Calculated properties

According to r²SCAN, BaCa₂YPt (P4/mmm, tetragonal) has an unscreened Drude ħω_p of 2.40 eV, a smallest principal value of unscreened ħω_p of 2.28 eV, a ħω of the lowest plasmon of 7.69 eV, a plasmonic FOM (−Re ε/Im ε) at 633 nm of 0.19, a total solar absorptance of an opaque surface of 46 % and a daylight transmission at 10 nm thickness of 39 %.